Computed values

## Cu2CsBr3 (Cmcm, No. 63)
DFT (PBE) results
net moment: 0.00 μB per atom

## Ti2H3 (Pn-3m)
r2SCAN meta-GGA results
net moment: 0.00 μB per atom

## Ag2KI3 (P21/m, No. 11)
HSEsol results
net moment: 0.00 μB per atom

## TiCu3NaS4 (P-43m, No. 215)
r2SCAN meta-GGA results
net moment: 0.00 μB per atom

## NiMnS2 (R-3m)
r2SCAN meta-GGA results
net moment: 1.75 μB per atom

## Zn4Mn2As2Te3 (I-4m2, No. 119)
r2SCAN meta-GGA results
net moment: 0.00 μB per atom

## Pt5Rh2B (P-6m2, No. 187)
r2SCAN meta-GGA results
net moment: 0.06 μB per atom

## GaSeCl (Pnnm)
DFT (PBE) results
net moment: 0.00 μB per atom

## bismuth(III) bromide (Imma, No. 74)
DFT (PBE) results
net moment: 0.00 μB per atom

## Cu2NaSbS4 (I-42m, No. 121)
HSE06 hybrid DFT results
net moment: 0.00 μB per atom

## cobalt(IV) oxide (Pnnm, No. 58)
r2SCAN+rVV10 results
net moment: 0.33 μB per atom

## Ra2BiPaO6 (C2/m)
r2SCAN meta-GGA results
net moment: 0.00 μB per atom

## VTaTiB6 (P-6m2, No. 187)
r2SCAN meta-GGA results
net moment: 0.00 μB per atom

## FeMnF4 (Pm, No. 6)
r2SCAN+U results
remark: the magnetic order is undecided
net moment: 0.83 μB per atom

## FeMnSc2C2 (P-42m, No. 111)
r2SCAN meta-GGA results
net moment: 0.00 μB per atom

## SnLu2Te4 (Pnma, No. 62)
r2SCAN+rVV10 results
net moment: 0.00 μB per atom